Crystal & Space group & System & Functional & Remark & Result \\
\hline
orthorhombic TiGeSi & #44 & - & LDA & doubtful: it includes the strain energy of another functional's geometry & E_form -0.39 eV/atom \\
rutile VO2 & P42/mnm & (001) surface, 7.1 Å film & PBE & - & mean nearest-neighbour (NN) spacing 1.832 Å; distance between the top and bottom atomic planes of the slab 5.659 Å; shortest interatomic distance d_min 1.765 Å \\
tetragonal Hf₂ZrTiO₈ & #111 & neutral point defect Ti_Hf, 24-atom supercell & GLLB-SC & - & theoretical max. energy gap near EF 4.829 eV; theoretical electronic gap between occupied and empty levels 4.829 eV \\
YSb & - & (001) surface slab, around 9 angstroms thick, outermost yttrium swapped out for scandium & HSE06 & - & theoretical band gap Eg 0.00 eV \\